First-principles data

With rev-vdW-DF2//r2SCAN+rVV10, we obtain for the reaction AlCl3 → AlCl2* + Cl* at a full inhibitor layer of butanethiol (bound by BuSH → C4H9S* + ½ H2; 6.1 per nm²), less one molecule per cell, on bare W(110) surface (1.48 nm² cell) (remark: not checked against measurements; the inhibitors move aside, over an unknown barrier; the reference layer relaxed to a lower form) a ΔE, separated reactants → adsorbed products of -1.55 eV.

Calculations on the reaction Ru(tmm)(CO)3 → Ru(tmm)(CO)2* + CO (Ru(tmm)(CO)3 = tricarbonyl(trimethylenemethane)ruthenium) on aminated monoclinic HfO2(001), with 3.8 bridging NH2 and 3.8 bridging OH per nm² (1.06 nm² cell) with r2SCAN+rVV10 (remark: not checked against measurements; the slab has a lower form) yield a ΔE, separated reactants → adsorbed products of 0.44 eV, a reaction energy including product desorption, relative to the separated reactants of 0.85 eV, a net reaction energy with reactants and products at infinite separation and the surface annealed of 0.73 eV and a reaction energy for desorption of the gaseous product of 0.41 eV.

With transition-state theory on rev-vdW-DF2//r2SCAN+rVV10, we obtain for bis(cyclopentadienyl)nickel adsorbed on a full inhibitor layer of (dimethylamino)trimethylsilane (bound by SiMe3(NMe2) → SiC5H14N* + ½ H2; 1.9 per nm²) on bare Ru(0001) surface (1.57 nm² cell) (remark: not checked against measurements; with estimated vibrations) a log10 of the molecular desorption rate constant in s⁻¹ at 150 °C of 12.8.

Calculations on bis(ethylcyclopentadienyl)ruthenium adsorbed on a full inhibitor layer of butyltrihydroxysilane (bound by Si(nBu)(OH)3 → SiC4H11O3* + ½ H2; 5.4 per nm²) on bare Cu(111) surface (1.48 nm² cell) with optB88-vdW//r2SCAN+rVV10 (remark: not checked against measurements; the reference layer relaxed to a lower form) yield a molecular E$_{ads}$, negative for exothermic adsorption of -0.70 eV.

Calculations on the reaction O-H* + WCl5 → O-WCl4* + HCl on TiN(111) surface with a full O monolayer at bulk-continuation N sites, one in three O present as O-H (0.93 nm² cell, gas at 10 Pa) with transition-state theory on rev-vdW-DF2//r2SCAN+rVV10 (remark: this method missed its lab check on sticking probabilities; a lower path may exist; other bonds change too) yield a log10 of the rate constant of the reverse reaction in s⁻¹ at 250 °C of 9.9 and a log10 of the fraction of impinging molecules that react at 250 °C of -3.9.

Calculations on the reaction O-[C3H9Si]* + NiCp2 → O-Ni(C5H5)* + [C3H9Si]C5H5 (NiCp2 = bis(cyclopentadienyl)nickel) at a full inhibitor layer of (dimethylamino)trimethylsilane (bound by SiMe3(NMe2) + H* → SiC3H9* + C2H7N; 0.7 per nm²) on SiOCH model surface of methylated a-SiO$_{2}$ (2.8 Si-CH$_{3}$/nm², 1.4 OH/nm²) (1.45 nm² cell, gas at 10 Pa) with transition-state theory on r2SCAN+rVV10 (remark: not checked against measurements; an unconfirmed saddle; its electronic state is in doubt; one patch of a glass that a learned potential made; the separated products may be too high; the slab may have a lower form; with estimated vibrations) yield a log10 of the site-normalised net rate (s⁻¹) at 150 °C, parallel reactions not considered of -26.8, a log10 of the site-normalised net rate (s⁻¹) at 250 °C, parallel reactions not considered of -21.7 and a log10 of the site-normalised net rate (s⁻¹) at 350 °C, parallel reactions not considered of -18.2.

Calculations on HfCl4 adsorbed on a full inhibitor layer of butanethiol (bound by BuSH + OH* → C4H9S* + H2O; 5.7 per nm²), less one molecule per cell, on wz-CoO(0001) with 5.7 bridging OH nm⁻², as a model of the native oxide on cobalt (1.40 nm² cell, gas at 10 Pa) with transition-state theory on optB88-vdW//r2SCAN+rVV10 (remark: not checked against measurements; this method nearly closes the oxide's gap; with estimated vibrations) yield a log₁₀ of the equilibrium fractional surface coverage of the undissociated molecule at 250 °C, reactions excluded of -5.7.

Calculations on the reaction F* + Hf(MeCp)2Me(OMe) → OMe* + Hf(MeCp)2MeF (Hf(MeCp)2Me(OMe) = methoxo(methyl)bis(methylcyclopentadienyl)hafnium) on Si$_{3}$N$_{4}$ (amorphous, 4.3 F and 4.3 NH per nm² of surface) (1.16 nm² cell) with rev-vdW-DF2//r2SCAN+rVV10 (remark: not checked against measurements; its edge-sharing tetrahedra may be unusually reactive; one patch of a glass that a learned potential made; the slab has a lower form) yield a ΔE, separated reactants → adsorbed products of -1.05 eV, a reaction energy including product desorption, relative to the separated reactants of -0.27 eV and a reaction energy for desorption of the gaseous product of 0.78 eV.

Calculations on the reaction Mo(PhEt)(PhEt·H)* + H2 → MoH(PhEt)(PhEt·H)* + H* (with that H on an atom that held the fragment) on a-TiO$_{2}$ (4.1 OH/nm²) bearing O-Mo(PhEt)(PhEt·H)* formed by O-H* + Mo(PhEt)2 → O-Mo(PhEt)(PhEt·H)* (1.46 nm² cell, gas at 10 Pa) with transition-state theory on optB88-vdW//r2SCAN+rVV10 (remark: not checked against measurements; a lower path may exist; one patch of a glass that a learned potential made; the precursor's own reaction is doubtful; with estimated vibrations) yield a log10 of the forward rate constant from the adsorbed state (s⁻¹) at 250 °C of -1.9.